{"formula": "near-interface N_O in an a-HfO2/a-InGaZn4O7 stack", "case": "4.0 Å into the amorphous InGaZn4O7 from interface 2, at a site bonded to 1 Ga + 2 Zn", "xc": "r2SCAN", "remark": "one site in one model; a metastable level in HSE06; the glass itself may hold the carrier; not converged with the cell's size; the same calculation in HSE06 missed its lab check", "ε(+3/+2) − E_VBM, a-InGaZn4O7 [eV]": 0.26, "ε(+2/+1) − E_VBM, a-InGaZn4O7 [eV]": 1.24}
{"formula": "O vacancy with 2 of its neighboring O swapped for 2 N, near the a-Al2O3/a-InGaZn4O7 interface", "case": "0.1 Å into the amorphous Al2O3 from interface 1", "xc": "r2SCAN", "remark": "one site in one model; a metastable level in HSE06; the glass itself may hold the carrier; involves a charge at which two N have bonded as N2 or its anion; the defect moves or rebonds away from this site; includes a wider rearrangement of the stack; the same calculation in HSE06 missed its lab check", "ε(+3/+2) − E_VBM, a-InGaZn4O7 [eV]": 1.14}